At the WC level, Cu substituting for Al in V2AlC MAX phase [P63/mmc] (12.5% Cu) shows an electronic DOS in a window of about ±0.4 eV centered on the Fermi energy of 0.568 states/eV per atom. At the r2SCAN meta-GGA level, a neutral vacancy on the Zn sublattice in Cd₃ZnSSe₃ [#6] (32 atoms/cell) shows an average outward movement of the atoms coordinating the defect site of 0.055 angstrom and a largest atomic shift in the host crystal of 0.245 angstrom.